First-principles data

- Nb<sub>3</sub>S<sub>8</sub>Ta (space group Immm): PET-OMAD-S (machine-learned potential) (remark: doubtful: the cell and its end members may not have kept one structure) NbS<sub>2</sub>–TaS<sub>2</sub> mixing energy (P42/mnm endmembers as reference) -2.789 meV atom⁻¹